{"formula": "Sc4TiN4(310) surface", "sg": "I4/m, no. 87", "xc": "r2SCAN", "workfunction [eV]": 2.39}
{"formula": "Na4CuTeO6", "sg": "P2/c, no. 13", "xc": "r2SCAN", "crystal density [g/cm3]": 4.50, "E_hull (compound itself excluded from the hull) [meV per atom]": 19, "cohesive energy per atom [eV per atom]": 3.84}
{"formula": "Ni7VS16", "sg": "R-3", "xc": "r2SCAN", "remark": "the magnetic order is undecided", "total magnetic moment per atom [Bohr magnetons per atom]": 0.04}
{"formula": "Sr2ZnAsN", "sg": "P4/mmm, no. 123", "xc": "r²SCAN+rVV10", "total magnetic moment per atom [Bohr magnetons per atom]": 0.00}
{"formula": "Sc2GaS", "sg": "Cmcm, no. 63", "xc": "r2SCAN", "atomic volume [Å³ per atom]": 18.7}
{"formula": "Li2Cu4S3", "sg": "C2/m, no. 12", "xc": "r2SCAN", "E_f [eV per atom]": -0.63}
{"formula": "La2ScSi2", "sg": "P4/mbm", "xc": "r2SCAN", "crystal density [g/cm3]": 4.93, "E_hull (compound itself excluded from the hull) [meV per atom]": 16, "cohesive energy per atom [eV per atom]": 4.99, "DOS(E_F) [per eV per atom]": 0.75}
{"formula": "Ti5Re11", "sg": "Pm-3m, no. 221", "xc": "r2SCAN", "E_f [eV per atom]": -0.39}
{"formula": "Zr4Ni3As8", "sg": "P-4m2, no. 115", "xc": "r2SCAN", "bulk modulus [GPa]": 134}
{"formula": "Ca2NiAl4Sn2", "sg": "I4/mmm, no. 139", "xc": "r2SCAN", "crystal density [g/cm3]": 4.23, "E_hull (compound itself excluded from the hull) [meV per atom]": 21, "cohesive energy per atom [eV per atom]": 3.80, "DOS(E_F) [per eV per atom]": 0.34}
{"formula": "Sr2SnSe4", "sg": "Ama2, no. 40", "xc": "r2SCAN", "ε_elec from r2SCAN": 5.66}
{"formula": "AuIn24As7Se24", "sg": "P1, no. 1", "xc": "r²SCAN+rVV10", "total magnetic moment per atom [Bohr magnetons per atom]": 0.00}
{"formula": "Ti2TlC", "sg": "P63/mmc, no. 194", "xc": "PBEsol", "total magnetic moment per atom [Bohr magnetons per atom]": 0.00}
{"formula": "SrMo2O4(AsO4)2", "sg": "P21/c, no. 14", "xc": "r2SCAN", "crystal density [g/cm3]": 4.33, "E_hull (compound itself excluded from the hull) [meV per atom]": 23, "cohesive energy per atom [eV per atom]": 5.09}
{"formula": "Pu2PCl2", "sg": "R-3m, no. 166", "xc": "r²SCAN+rVV10", "maximum local moment m_max [μB]": 4.87, "saturation magnetization [T]": 0.00, "absolute value of the spin polarization at E_F [%]": 0.00, "energy advantage of parallel spin alignment over the best alternative arrangement [meV per magnetic atom]": -89}
{"formula": "Li2ZnSnTe4", "sg": "I-42m, no. 121", "case": "face: (0 0 1)", "xc": "r2SCAN", "remark": "with most of the surface rearranged", "relative area of the {001} form in the equilibrium morphology [%]": 11}
{"formula": "AgMgInSe3", "sg": "Cm", "xc": "HSE06", "theoretical smallest valence-to-conduction band separation at the same k-point [eV]": 1.23, "theoretical band gap with SOC [eV]": 1.19, "crystal density [g/cm3]": 4.84, "E_hull (compound itself excluded from the hull) [meV per atom]": 18}
{"formula": "MgCdGe2P4", "sg": "I-4", "xc": "a search for surface states (r²SCAN)", "remark": "may differ on a face or cut of like energy", "theoretical extent of unoccupied surface states into the band gap [eV]": 0.70, "theoretical in-gap extent of occupied surface states above the bulk VBM [eV]": 0.00, "theoretical energy range of the band gap covered by surface states [eV]": 0.70}
{"formula": "Cd2SeS", "sg": "P-4m2", "xc": "DD-r²SCANH with spin-orbit coupling", "theoretical bandgap energy [eV]": 2.05}
{"formula": "Mn5Pd15B", "sg": "P4/mmm, no. 123", "xc": "r2SCAN", "crystal density [g/cm3]": 10.11, "E_hull (compound itself excluded from the hull) [meV per atom]": 45, "cohesive energy per atom [eV per atom]": 4.35, "DOS(E_F) [per eV per atom]": 0.62}
{"formula": "PrCoSbH", "sg": "P4/nmm", "xc": "r2SCAN", "remark": "another defect is cheaper", "lowest antisite pair formation energy [eV]": 3.49}
{"formula": "Pb4SnTeS4", "sg": "R3m", "xc": "HSE06", "theoretical bandgap energy [eV]": 0.69}
{"formula": "Sc6Ru7Ga16", "sg": "Fm-3m, no. 225", "xc": "r²SCAN+rVV10", "atomic volume [Å³ per atom]": 16.0}
{"formula": "HoZr3Ir2(010) surface", "sg": "Pmc21, no. 26", "xc": "r2SCAN", "surface energy per unit area [J/m2]": 1.46}